Simulation summary

We ran r2SCAN on Ti5VZn2 (I4/mmm, No. 139) and found that its Ti 3d PDOS per atom integrated over occupied states is 3.0, its occupied Ti 3d band centre relative to E_F is -1.34 eV, its V 3d PDOS per atom integrated over occupied states is 3.9, its occupied V 3d band centre relative to E_F is -1.42 eV, its Zn 3d PDOS per atom integrated over occupied states is 9.9 and its occupied Zn 3d band centre relative to E_F is -7.28 eV.
When AgVO2F2 (P21/m) is calculated with r2SCAN, the average volume per atom is 13.1 Å³ per atom.
We ran r2SCAN+U on CdMn2(P2O7)2 (P-1) and found that its maximum local spin magnetic moment μ_spin within a sphere is 3.31 μ_B.
When Zr3Rh2CuAl3 (P-62m) is calculated with r2SCAN, the Re ε_r at 633 nm wavelength is 2.0 and the imaginary part of the dielectric function at 633 nm is 26.
We ran r2SCAN on Ga2O4Sn (Ama2, No. 40) and found that its C44 is 6.0 GPa, its C55 is 37.8 GPa and its C66 is 27.7 GPa.
We ran r2SCAN on ScMgRh2 (P4/mmm) and found that its size of the Mg NMR quadrupolar coupling C_Q is 0.285 MHz, its Mg NQR frequency ν_NQR (highest line) is 0.086 MHz, its principal component of the electric field gradient at the rhodium site is -5.96 ×10²¹ V/m² and its (V_xx − V_yy)/V_zz at the Rh site is 0.85.
When Ag2Mg6Pd (P-3m1, No. 164) is calculated with r2SCAN, the reflectance at 450 nm is 77 %, the reflectance at 550 nm is 81 %, the reflectance at 633 nm is 77 % and the reflectance at 650 nm is 75 %.
We ran r2SCAN shifted to the HSE06 gap on TlNbV2O8 (Pnma) and found that its long-wavelength limit of the optical refractive index n_∞ is 2.18, its high-frequency relative permittivity is 4.73, its real refractive index (589 nm) is 2.28, its optical anisotropy Δn in the long-wavelength limit is 0.029, its birefringence at a wavelength of 589 nm is 0.026 and its Abbe's number is 16.